Computed values

FeNi3Rh3 (I4mm), keeping the FeCo3Ni3 lattice
functional: HSE06 hybrid DFT
density of electronic states g(E) within roughly 0.2 eV on either side of the Fermi level: 0.452 states/eV per atom
spin polarization ratio near the Fermi energy: -37.04 %
maximum local spin moment: 3.291 μB

Ni7Sn (P-6m2), keeping the Ni7Ge lattice
functional: DFT (PBEsol)
density of electronic states g(E) within roughly 0.2 eV on either side of the Fermi level: 1.508 states/eV per atom
spin polarization ratio near the Fermi energy: -53.60 %
maximum local spin moment: 0.435 μB
magneto-crystalline anisotropy energy per atom (positive values indicate an easy axis): -0.016 meV/atom
magnetocrystalline anisotropy energy density (positive for an easy axis): -0.240 MJ/m³
orbital moment m_orb of the most strongly magnetic element: 0.022 μB